Simulation summary

Q: What does DFT (PBEsol) give for the band of the Si-H stretch of SiH2 bonded to two Si (the higher in wavenumber of 2 such; one mode per cell) at the reacting site before the step Cl* + H* → HCl(g) (with one atom from each of two neighbouring top atoms that aren't dimerised (SiH-Cl and SiH-H); each site atom also has an outer H) on otherwise H-covered Si(001)-2×1 (2.4 nm² cell) (remark: not checked against measurements)?
A: The I$_{IR}$ per cell (E ⊥ surface) is 2.2 km/mol.

Task: estimate the CCSD(T)//ωB97X-D3(BJ) result for the gas-phase ligand exchange ZnCl2 + AlH3 → ZnHCl + AlH2Cl (remark: not checked against measurements).
Answer: enthalpy change of the reaction at 298 K -47.7 kJ/mol

Q: What does r2SCAN ΔSCF on r2SCAN+rVV10 geometries give for a surface O atom (bonded to 3 Al; 3.0 Å below the adsorbate-free surface's top heavy atom) beside reacted HBr (split into Br (with no bond to the surface) and H (on O)) on amorphous Al$_{2}$O$_{3}$ with 7.2 OH groups/nm² (at a coverage of 0.90/nm²) (remark: its lab check passed, but had no case like this; one small patch, and a learned potential made the glass; the surface is metastable, as it has a lower form; other products may be lower)?
A: The O 1s core ionization energy (relative to the vacuum level of the surface with no adsorbate, calibrated using one experimental peak) is 535.69 eV, the ΔBE(O 1s) vs. the substrate peak is -0.34 eV, the initial-state part of BE(O 1s) − BE(substrate O 1s) is -0.56 eV and the final-state component of the O 1s CLS (referenced to the substrate line) is 0.22 eV.

Q: What does r2SCAN on HSE06 geometries give for the point defect F$_{\mathrm{i}}$ in monoclinic IGZO (P2/m) (Ga and Zn ordered in rows, charge +2, spin 3/2, about Cs symmetry, nucleus: O with 2 Ga at 1.82 to 2.10 Å and 2 Zn at 2.14 to 2.17 Å, 2.32 Å from the atom with the most spin) (remark: in a test radical the isotropic part was over 25% off the all-electron value)?
A: The isotropic hyperfine parameter a for ¹⁷O is -16.2 MHz and the uniaxial hyperfine constant b of the oxygen-17 nucleus (A∥ = a + 2b) is -17.4 MHz.

Q: What does RPBE give for the Σ3 (110) twist grain boundary in fluorite NiSi2 (remark: not checked against measurements)?
A: The excess energy of the grain boundary per unit area is 0.479 J/m².

Q: What does detailed balance with unit sticking on optB88-vdW//rev-vdW-DF2 give for SiH3Cl adsorbed on Si-terminated MnP-type RhSi(011) (axes b < a < c) (remark: the same calculation in rev-vdW-DF2 missed its lab check on binding energies; some starts fell apart, so it may be short-lived)?
A: The log10 of the desorption rate constant in s⁻¹ at 200 °C is 10.4, the log10 of the desorption rate constant in s⁻¹ at 300 °C is 11.3 and the log10 of the desorption rate constant in s⁻¹ at 400 °C is 11.9.

Q: What does B2GP-PLYP-D3(BJ)//ωB97X-D3(BJ) give for the gas-phase dissociative electron attachment e⁻ + C2H5Cl → CH3CHCl + H⁻ (parent molecule: chloroethane) (remark: not checked against measurements)?
A: The 0 K thermochemical threshold energy is 3.52 eV.

Q: What does PBEsol on r2SCAN geometries give for substitutional Ir on the Ta site in amorphous TaN (average over sites) (remark: not checked against measurements; a learned potential made the glass; some hops don't start from their lowest state; some hops differ from the host atom's; only 2 sites gave a value; sites were chosen for an easy hop of the host's atom)?
A: The impurity–vacancy binding energy with a neighboring V_Ta (positive values mean attraction) is -0.41 eV and the activation energy of the vacancy hop relative to that of Ta itself (difference in barriers minus vacancy binding) is -0.53 eV.

Task: estimate the r2SCAN+rVV10 result for one H2 molecule in ordinary-density a-SiO$_{2}$ constructed with a bond-switching algorithm (site of lowest insertion energy in one supercell, nearest atom of the unperturbed glass 3.06 Å from its center, tightest contact H–O 2.77 Å, thermal motion neglected) (remark: the glass is a bond-switching model).
Answer: total Bader charge of the molecule 0.00 e, intramolecular bond length 0.746 Å, largest atomic displacement u$_{max}$ (glass atoms only) 0.03 Å and glass strain energy 0.00 eV

Q: What does transition-state theory on rev-vdW-DF2//r2SCAN+rVV10 give for tricarbonyl(trimethylenemethane)ruthenium adsorbed on a full inhibitor layer of butanethiol (bound by BuSH + OH* → C4H9S* + H2O; 2.7 per nm²) on amorphous TiO$_{2}$ with 4.1 OH/nm² (in-plane cell area 1.46 nm², pressure of the gas 10 Pa) (remark: not checked against measurements; one patch of a glass that a learned potential made; with estimated vibrations)?
A: The common logarithm of the fraction of sites occupied by the intact molecule at equilibrium at 250 °C, disregarding reactions is -8.2.

Task: estimate the r2SCAN+rVV10 result for the reaction MoO2Cl2 → MoO2Cl* + Cl* (dissociative adsorption) on bare Al(111) (1.10 nm² cell) (remark: not checked against measurements; a structure isn't fully relaxed).
Answer: product energy referenced to the separated reactants -2.32 eV

Q: What does transition-state theory on rev-vdW-DF2//r2SCAN+rVV10 give for the reaction HfI4 → HfI3* + I* on bare cubic TaN(100), distorted (1.54 nm² cell, gas at 10 Pa) (remark: this method missed its lab check on sticking probabilities; its electronic state is in doubt; the ideal slab's distortion is peculiar to this cell; the product is barely a minimum)?
A: The log10 of the rate constant of the reverse reaction in s⁻¹ at 250 °C is 12.0.

Q: What does r2SCAN+rVV10 give for a Pca2_1 HfO$_{2}$ (011) slab in vacuum (8 cation layers) (P ∥ c, 5 H$_{2}$O(ads) per face, 37 Å² cell) (remark: not checked against measurements; some molecules are loosely bound and turn easily; sensitive to the arrangement of H; the k-mesh can miss a band edge)?
A: The ionisation potential at the positive polar surface is 4.12 eV, the ionization energy (IE) at the face with negative polarization charge is 6.61 eV, the electron affinity χ of the positively poled surface is 0.85 eV, the χ (P⁻ surface) is 3.35 eV and the calculated energy gap (counting any surface states) is 3.26 eV.

Task: estimate the RPBE//r2SCAN+rVV10 result for the etch step (*Ge)(*Si)SiF2 + HF(g) → (*Ge)SiF3 + *SiH (HF breaking the Si-Si back bond; once the site has reacted with 1 HF) on (100)-oriented Si$_{0.5}$Ge$_{0.5}$ with a 2×1 surface whose dimer atoms each carry one H (at the Si that starts bonded to F at 1.60, F at 1.61, Si at 2.35 and Ge at 2.39 Å, whose 2.35 Å bond breaks, 1.22 nm² cell) (remark: r2SCAN+rVV10 missed its lab check on barriers; one random arrangement of the alloy).
Answer: activation barrier relative to the adsorbed reactants 1.53 eV, E(TS) − E(separated reactants) 1.54 eV and reverse barrier height 2.35 eV

Task: estimate the LAK on r2SCAN geometries result for an O atom (bonded to 1 In, 1 Ga and 1 Zn; 2.77 Å from the defect) at an O vacancy holding one H (charge -1; as H on metal; the missing O was bonded to 1 Ga and 3 Zn; nearest metals Ga at 1.6 Å, Zn at 1.6 Å, Ga at 2.0 Å, Ga at 3.2 Å and Ga at 3.3 Å) in amorphous In-Ga-Zn oxide (In:Ga:Zn = 1:3:2) (remark: such values missed their lab check; a learned potential made the glass; it may ionize in a larger cell; metals trap two of the electrons, and in HSE06 such forms are almost never as stable as charge +1).
Answer: oxygen-17 quadrupolar coupling C_Q 3.63 MHz

Task: estimate the ωB97M-V//r2SCAN+rVV10 result for adsorbed SiBr$_{4}$ on unpassivated Ge(100) with a p(2×2) buckled-dimer reconstruction (coverage 0.78 per nm², reacted: split into SiBr3 (on Ge) and Br (on Ge), 1 Br-Si bond opened) (remark: the same calculation in r2SCAN+rVV10 missed its lab check; other products may be lower).
Answer: reactive adsorption energy relative to the gas-phase molecule (negative = exothermic) -2.37 eV